First-principles data

[HSE06] ZrTaAg (space group P4/nmm, no. 129): formation energy = -0.04 eV per atom